{"formula": "amorphous indium zinc oxide with an atomic In:Zn ratio of 2:1", "case": "O atom (bonded to 4 In at 2.06 to 2.25 Å), defect-free, melt-quenched sample 4", "xc": "LAK on r²SCAN geometries", "remark": "such values missed their lab check; a learned potential made the glass; the sign means little, as η is near 1", "nuclear quadrupole coupling constant C_Q of ¹⁷O [MHz]": 2.39}
{"formula": "amorphous mixed oxide of indium, gallium and zinc in the atomic proportions 2:3:1", "case": "O atom (bonded to 3 In and 1 Zn; 2.97 Å from the defect) at an O vacancy holding one H (charge -1; as H on metal; the missing O was bonded to 3 In; nearest metals In at 1.8 Å, In at 2.3 Å, In at 2.5 Å, Zn at 2.9 Å and Ga at 3.0 Å)", "xc": "r2SCAN", "remark": "such values missed their lab check; a learned potential made the glass; metals trap two of the electrons, and in HSE06 such forms are almost never as stable as charge +1", "nuclear quadrupole coupling constant C_Q of ¹⁷O [MHz]": -3.07, "electric-field-gradient (EFG) asymmetry η": 0.14}
{"formula": "amorphous In-Ga-Zn oxide (In:Ga:Zn = 2:1:3)", "case": "O atom (bonded to 1 In and 3 Zn; 2.81 Å from the defect) at an O vacancy holding two H (charge 0; as two H on metals; the missing O was bonded to 3 In and 1 Zn; nearest metals In at 2.0 Å, In at 2.1 Å, Zn at 2.5 Å, In at 2.6 Å and Zn at 3.2 Å)", "xc": "r2SCAN", "remark": "such values missed their lab check; a learned potential made the glass", "nuclear quadrupole coupling constant C_Q of ¹⁷O [MHz]": 2.79, "electric-field-gradient (EFG) asymmetry η": 0.55}
{"formula": "amorphous indium gallium oxide with an atomic In:Ga ratio of 1:5", "case": "O atom (bonded to 1 In and 2 Ga; to 2 In and 2 Ga without the defect; 3.29 Å from the defect) at interstitial H (charge -1; as a hydroxyl; nearest metals Ga at 2.3 Å, Ga at 2.7 Å, Ga at 2.7 Å, Ga at 2.7 Å and In at 2.8 Å)", "xc": "HSE06 on r²SCAN geometries", "remark": "such values missed their lab check; a learned potential made the glass; metals trap two of the electrons, and in HSE06 such forms are almost never as stable as charge +1; includes a lasting rearrangement of the glass", "nuclear quadrupole coupling constant C_Q of ¹⁷O [MHz]": 2.83}
{"formula": "amorphous In-Ga-Zn oxide (In:Ga:Zn = 5:1:3)", "case": "O atom (bonded to 3 In and 1 Zn; to 4 In and 1 Zn without the defect; 3.01 Å from the defect) at an O vacancy (charge 0; the missing O was bonded to 2 In and 2 Zn; nearest metals Zn at 1.5 Å, In at 1.9 Å, In at 2.0 Å, Zn at 2.9 Å and Zn at 3.5 Å)", "xc": "r2SCAN", "remark": "such values missed their lab check; a learned potential made the glass; the structure isn't a minimum in HSE06", "nuclear quadrupole coupling constant C_Q of ¹⁷O [MHz]": 2.92, "electric-field-gradient (EFG) asymmetry η": 0.38}
{"formula": "amorphous indium gallium oxide with an atomic In:Ga ratio of 3:1", "case": "O atom (bonded to 3 In; to 4 In without the defect; 1.98 Å from the defect) at an O vacancy (charge +2; the missing O was bonded to 3 In; nearest metals In at 2.2 Å, In at 2.3 Å, In at 2.4 Å, Ga at 3.6 Å and Ga at 3.8 Å)", "xc": "HSE06 on r²SCAN geometries", "remark": "such values missed their lab check; a learned potential made the glass; includes a lasting rearrangement of the glass", "nuclear quadrupole coupling constant C_Q of ¹⁷O [MHz]": 6.74}
{"formula": "amorphous gallium zinc oxide with an atomic Ga:Zn ratio of 1:5", "case": "O atom (bonded to 1 Ga and 3 Zn; 3.16 Å from the defect) at an O vacancy with one H 2.4 Å away (charge -1; as H on metal; the missing O was bonded to 4 Zn; the metals nearest to the vacant site are Zn at 1.6 Å, Zn at 1.6 Å, Zn at 1.8 Å, Zn at 2.3 Å and Zn at 3.2 Å)", "xc": "HSE06 on r²SCAN geometries", "remark": "such values missed their lab check; a learned potential made the glass; the structure isn't a minimum in HSE06; it may ionize in a larger cell; metals trap two of the electrons, and in HSE06 such forms are almost never as stable as charge +1", "nuclear quadrupole coupling constant C_Q of ¹⁷O [MHz]": 3.49}
{"formula": "amorphous mixed oxide of indium, gallium and zinc in the atomic proportions 4:2:3", "case": "O atom (bonded to 2 In and 2 Zn; 3.21 Å from the defect) at an O vacancy holding one H (charge -1; as H on metal; the missing O was bonded to 1 In, 1 Ga and 1 Zn; nearest metals Ga at 1.8 Å, Zn at 2.5 Å, In at 2.6 Å, Zn at 3.0 Å and In at 3.5 Å)", "xc": "HSE06 on r²SCAN geometries", "remark": "such values missed their lab check; a learned potential made the glass; it may ionize in a larger cell; metals trap two of the electrons, and in HSE06 such forms are almost never as stable as charge +1", "nuclear quadrupole coupling constant C_Q of ¹⁷O [MHz]": -2.69}
{"formula": "amorphous indium gallium oxide with an atomic In:Ga ratio of 2:1", "case": "O atom (neighbours In at 2.03 Å (which has 4 O), In at 2.04 Å (4 O), In at 2.12 Å (6 O); 1.82 Å from the defect) at an O vacancy (charge +2; the missing O was bonded to 3 In and 1 Ga; nearest metals In at 2.3 Å, Ga at 2.4 Å, In at 2.5 Å, In at 3.2 Å and Ga at 3.5 Å)", "xc": "r2SCAN", "remark": "such values missed their lab check; a learned potential made the glass", "nuclear quadrupole coupling constant C_Q of ¹⁷O [MHz]": 5.32, "electric-field-gradient (EFG) asymmetry η": 0.29}
{"formula": "a-InGaZnO₄ (cooling rate 3 K/ps)", "case": "O atom (bonded to 1 In and 2 Ga; 3.65 Å from the defect) at an O vacancy (charge +2; the missing O was bonded to 2 Ga and 2 Zn; nearest metals Ga at 2.1 Å, Zn at 2.2 Å, Zn at 2.3 Å, Ga at 2.4 Å and In at 3.4 Å)", "xc": "r2SCAN", "remark": "such values missed their lab check; a learned potential made the glass", "nuclear quadrupole coupling constant C_Q of ¹⁷O [MHz]": 5.31, "electric-field-gradient (EFG) asymmetry η": 0.22}
{"formula": "amorphous mixed oxide of indium, gallium and zinc in the atomic proportions 4:1:1", "case": "O atom (bonded to 2 In and 1 Ga; 2.73 Å from the defect) at an O vacancy holding one H (charge -1; as H on metal; the missing O was bonded to 3 In and 1 Zn; nearest metals In at 1.9 Å, Zn at 2.2 Å, In at 2.3 Å, In at 2.5 Å and Ga at 3.2 Å)", "xc": "LAK on r²SCAN geometries", "remark": "such values missed their lab check; a learned potential made the glass; it may ionize in a larger cell; metals trap two of the electrons, and in HSE06 such forms are almost never as stable as charge +1", "nuclear quadrupole coupling constant C_Q of ¹⁷O [MHz]": 3.71}
{"formula": "amorphous indium zinc oxide with an atomic In:Zn ratio of 1:2", "case": "O atom (bonded to 2 In and 2 Zn; 3.32 Å from the defect) at interstitial H (charge -1; as H on metal; nearest metals Zn at 1.6 Å, Zn at 1.9 Å, In at 2.2 Å, Zn at 3.0 Å and In at 3.4 Å)", "xc": "HSE06 on r²SCAN geometries", "remark": "such values missed their lab check; a learned potential made the glass; usually not the lowest form at this charge", "nuclear quadrupole coupling constant C_Q of ¹⁷O [MHz]": -2.03}
{"formula": "amorphous mixed oxide of indium, gallium and zinc in the atomic proportions 3:1:2", "case": "O atom (bonded to 3 In and 1 Ga; 3.79 Å from the defect) at two interstitial H from a split H2 (charge 0; as one H on metal and a hydroxyl; the metals nearest to either H are Zn at 1.6 Å, Zn at 1.9 Å, Ga at 2.3 Å, Zn at 2.5 Å and In at 2.7 Å)", "xc": "HSE06 on r²SCAN geometries", "remark": "such values missed their lab check; a learned potential made the glass; includes a lasting rearrangement of the glass; the sign means little, as η is near 1", "nuclear quadrupole coupling constant C_Q of ¹⁷O [MHz]": -3.16}
{"formula": "amorphous mixed oxide of indium, gallium and zinc in the atomic proportions 1:4:1", "case": "O atom (bonded to 1 In, 1 Ga and 1 Zn at 1.84 to 2.00 Å), defect-free, melt-quenched sample 6", "xc": "LAK on r²SCAN geometries", "remark": "such values missed their lab check; a learned potential made the glass", "nuclear quadrupole coupling constant C_Q of ¹⁷O [MHz]": 4.98}
{"formula": "amorphous Ga₂O₃", "case": "O atom (bonded to 3 Ga; 3.63 Å from the defect) at interstitial H (charge -1; as a hydroxyl; nearest metals Ga at 2.4 Å, Ga at 2.5 Å, Ga at 2.6 Å, Ga at 2.6 Å and Ga at 2.9 Å)", "xc": "r2SCAN", "remark": "such values missed their lab check; a learned potential made the glass; metals trap two of the electrons; includes a lasting rearrangement of the glass", "nuclear quadrupole coupling constant C_Q of ¹⁷O [MHz]": 5.95, "electric-field-gradient (EFG) asymmetry η": 0.23}
{"formula": "amorphous Ga-Zn oxide (Ga:Zn = 5:1)", "case": "O atom (bonded to 2 Ga and 1 Zn; 2.16 Å from the defect) at interstitial H (charge +1; as a hydroxyl; nearest metals Ga at 2.4 Å, Ga at 2.5 Å, Ga at 2.9 Å, Ga at 3.1 Å and Zn at 3.3 Å)", "xc": "r2SCAN", "remark": "such values missed their lab check; a learned potential made the glass", "nuclear quadrupole coupling constant C_Q of ¹⁷O [MHz]": -4.73, "electric-field-gradient (EFG) asymmetry η": 0.50}